Compound, Space group, Case, experiment, Method, Remark, Result
In₂NAs, "Pmn2₁, no. 31", under biaxial strain of +3.6% in the (001) plane, -, MACE-MPA-0 (machine-learned potential), -, cell volume per atom 22 A^3/atom
CaCd₂Sb₂, "P3̄m1, no. 164", -, -, PET-OMat-S (machine-learned potential), without LO-TO splitting, top zone-centre optical mode 156 cm^-1
AgAuSn₆Bi₂, "C2, no. 5", -, -, DFT-PBEsol, -, mean Ag-site bond distance (CN = 8) 2.920 Å
HfMo₂N₃, "P3̄m1, no. 164", -, -, MACE-MPA-0 (machine-learned potential), -, cell volume per atom 11 A^3/atom
ordered Zn₀.₅Hg₀.₅S₀.₅Se₀.₅, "Pmm2, no. 25", under biaxial strain of +1.5% in the (001) plane, -, DFT-PBEsol, -, total energy per atom referenced to zero strain 1.938 meV atom⁻¹; mean biaxial stress (tension positive) 0.878 GPa
Sn₃S₂Te, "P3̄m1, no. 164", -, -, DFT (LDA), -, cell volume per atom 25 A^3/atom
Ti₂TaWCo₈, "P3m1, no. 156", -, -, DFT (LDA), -, "near-Fermi-level density of states (DOS, window half-width ≈ 0.4 eV) 1.534 states/eV per atom; spin polarization near the Fermi level -3.59 %; largest single-site spin moment (m_max) 0.397 Bohr magnetons"
In₃PSb₂, "P3m1, no. 156", -, -, DFT-PBE, -, cell volume per atom 33 A^3/atom
KNaMnF₆, "P321, no. 150", -, -, PBE+U, -, magnetic moment 0.3 μB/atom
ordered ZnSn₀.₅Ge₀.₅O₃, "R3, no. 146", -, -, DFT-PBE, doubtful, orientationally averaged effective hole mass (harmonic average) 2.827 mₑ
L12 TiNi3, Pm-3m, -, -, DFT-PBEsol, -, bulk modulus B 218 GPa
Ta₄AlC₃ MAX phase, -, -, "band gap = 0 eV (β, metallic, no gap)", rev-vdW-DF2, -, theoretical band gap 0.0 eV
Cd₃Se₂Te, "P3m1, no. 156", under biaxial strain of +3% in the (0001) plane, -, DFT (LDA), doubtful: the gap is so narrow that the bands may be crossed or inverted, theoretical band gap 0.1 eV
NaYF4, R-3m, -, -, revTPSS, doubtful, orientationally averaged effective hole mass (harmonic average) 2.250 mₑ
beta-Zr₂N₂S, -, -1.5% [11̄00] uniaxial strain, -, DFT (r2SCAN), -, lowest zone-center optical phonon frequency (negative if imaginary) 68.19 cm^-1; mean electronic dielectric constant ε∞ 8.606; n∞ (orientational average) 2.934
ordered PbSe₀.₇₅Te₀.₂₅, "Imm2, no. 44", -, -, DFT (LDA), -, theoretical band gap 0.7 eV
barium sulfide (BaS), "P6₃/mmc, no. 194", +1.6% [11̄00] uniaxial strain, "unstrained BaS (rock salt, Fm-3m): band gap = 3.8 eV", DFT-PBEsol, -, theoretical band gap 2.2 eV
CdSnO₂, "P4mm, no. 99", pressure: 1.5 GPa, -, PBE+D3(BJ), doubtful, cell parameter a 3.952 Å; c-axis lattice parameter 4.169 Å; shortest Sn–neighbor distance in the first coordination shell 2.208 Å; largest Sn–ligand distance in the first coordination shell 2.208 Å
ordered Ga₀.₅In₀.₅As₀.₅Sb₀.₅, "R3m, no. 160", -, -, DFT-PBE, -, formation enthalpy -0.1 eV/atom
YBi2O4Cl, P4/mmm, +1.5% uniaxial strain along [001], -, PET-MAD-S 1.6 (machine-learned potential), -, total energy per atom referenced to zero strain 0.888 meV atom⁻¹; tension-positive uniaxial stress 1.118 GPa
sodium scandium tetrafluoride (NaScF₄), "R3̄m, no. 166", -, -, SevenNet-0 (machine-learned potential), -, elastic constant C44 33.43 GPa; Poisson's ratio (Voigt–Reuss–Hill average) 0.300; longitudinal sound speed in the polycrystalline material 5.593 km s⁻¹; aggregate shear-wave velocity VS 2.988 km s⁻¹; Debye temperature from elastic wave velocities 425.9 K
BiRuFe2O6, R3, at 5 GPa, -, RPBE, not the ground state, magnetic moment 0.7 μB/atom
ordered MgSi₀.₂₅Ge₀.₇₅N₂, "P1, no. 1", -, -, DFT-PBEsol, -, theoretical Eg^dir 2.570 eV
ZnHgSeTe, P3m1, -, -, DFT-PBE, -, cell volume per atom 30 A^3/atom
L12 YIn₃, -, -, -, optB88-vdW, -, "near-Fermi-level density of states (DOS, window half-width ≈ 0.2 eV) 0.441 states/eV per atom; mean magnitude of the group velocity on the Fermi surface 7.496 10⁵ m/s; modulus of rigidity (Hill average) 23.70 GPa; Hill Young's modulus EH 62.19 GPa; elastic constant C11 84.55 GPa; elastic constant C12 40.52 GPa"
PbCd₆S₇, "R3m, no. 160", -, -, DFT-PBE, -, formation enthalpy -0.6 eV/atom
rutile (titanium dioxide), -, "under uniaxial strain of +3% in the [001] direction, other dimensions fixed", -, DFT-PBEsol, -, total energy per atom referenced to zero strain 13.16 meV atom⁻¹; tension-positive uniaxial stress 13.58 GPa
cubic gallium nitride, -, -, -, r²SCAN+D3(BJ), doubtful: it includes the strain energy of another functional's geometry, energy per atom referenced to the P63mc structure -273.7 meV atom⁻¹
ZrSi5C6, P3m1, -, -, hybrid DFT (HSE06), -, theoretical band gap 1.6 eV
ordered Ta₀.₅Nb₀.₅N, "Imm2, no. 44", -, -, DFT-PBE, -, lowest zone-center optical phonon frequency (negative if imaginary) 190.1 cm^-1
Hf₃Ti₄N₇, "R3̄m, no. 166", -, -, DFT-PBE, -, cell parameter a 3.102 Å; c-axis lattice parameter 53.00 Å; density 9.305 g/cm^3; mean nearest-neighbour distance 2.184 Å; shortest Hf–neighbor distance in the first coordination shell 2.220 Å; largest Hf–ligand distance in the first coordination shell 2.246 Å
Fe₂Co₂Ni, "R3m, no. 160", -, -, DFT (r2SCAN), -, formation enthalpy 0.0 eV/atom